First-principles data

According to HSE06, Ga3BP4 (P-4m2) (+2.25% biaxial strain in the (001) plane) has a computed VBM–CBM gap of 1.36 eV.

At the r2SCAN level, Mg3BaC4N8 (R-3m) shows a computed VBM–CBM gap of 3.54 eV.

At the HISS level, Ti3VC2N2 (P4mm) shows a computed VBM–CBM gap of 0.00 eV.

According to DD-r2SCANH, In3Na3Se4S2 (C2/m) has a computed VBM–CBM gap of 2.75 eV.

According to PBEsol+D4, ordered Cs0.5K0.5H (R3m) has a computed VBM–CBM gap of 2.49 eV.

According to r2SCAN, AlCsSi (P6_3/mmc) has a computed VBM–CBM gap of 0.27 eV.

At the HISS level, Li3PS4 (I-42m) shows a computed VBM–CBM gap of 4.55 eV.

According to HSE06, Al3AsSb2 (I-4m2) ((001)-plane biaxial strain: -1.2%) has a computed VBM–CBM gap of 1.62 eV.